r2SCAN predicts that B segregant at the Σ3 (111)[1-10] STGB in bcc W (one solute atom per 0.70 nm²) (remark: this method missed its lab check) has an E_seg,min (from a bulk W interstitial site, negative if bound) of -3.57 eV.

ωB97M-V//ωB97X-D3(BJ) gives the gas-phase ion-pair formation e⁻ + MnF4 → MnF3⁺ + F⁻ + e⁻ (remark: not checked against measurements) a thermochemical threshold E_th(0 K) of 10.85 eV.

ωB97M-V//ωB97X-D3(BJ) predicts that gaseous SiF2(OtBu) (name: (tert-butoxo)difluorosilicon) (remark: not checked against measurements) has a vertical ionization energy of 8.85 eV, an adiabatic ionization energy of 7.32 eV, an electron affinity at the fixed neutral geometry of 1.14 eV, an adiabatic EA of 2.11 eV and a negative-ion vertical detachment energy of 2.97 eV.

r2SCAN predicts that a Ru-for-Ti substitution in hexagonal Ti5Si3 (pentatitanium trisilicide) (space group P6_3/mcm) (the lowest of the inequivalent sites) has a local magnetic moment on Ru of 0.0 μB, an Ω_rel of -5.6 Å3, a shortest Ru-Ti interatomic distance of 2.54 Å and a shortest Ru-Si interatomic distance of 2.57 Å.

RPBE + harmonic transition-state theory on rescaled r²SCAN geometries and vibrations gives S migration by the interstitial mechanism in Mo (space group Im-3m) (under 1 bar of S2, as if the solution stayed dilute and no compound formed) (remark: not checked against measurements; the barrier differs much at the rougher settings that chose the path) a log10 permeability in atoms/(m·s) at 100 °C of -33.0, a log10 permeability in atoms/(m·s) at 400 °C of -10.9 and a log10 permeability in atoms/(m·s) at 800 °C of -0.6.

r²SCAN+rVV10//rev-vdW-DF2 gives the reaction RuCl(CO)2* → RuCl(CO)* + CO* on Ru(0001) (remark: this method puts whole depositions too far uphill) a Δ_rE for separately adsorbed species of -0.48 eV.

LAK + Boltzmann transport with a constant relaxation time gives face-centered cubic elemental lithium (r2SCAN structure) (remark: the same calculation in r2SCAN missed its lab check on Hall coefficients for a constant mean free path) an ordinary low-field Hall coefficient R_H at 295 K (negative for electrons) of -1.22 ×10⁻¹⁰ m³/C.

ωB97M-V//r²SCAN+rVV10 predicts that an inhibitor layer of (dimethylamino)trimethylsilane (bound by SiMe3(NMe2) + H* → SiC3H9* + C2H7N) on amorphous SiO2 with 4.1 OH per nm² (1.45 nm² cell) (remark: r2SCAN+rVV10 missed its lab check on layers' densities and losses; one patch of a glass that a learned potential made; the slab has a lower form) has a θ_sat, until sites run out or further molecules gain over 0.5 eV less than the first of 2.8 molecules per nm².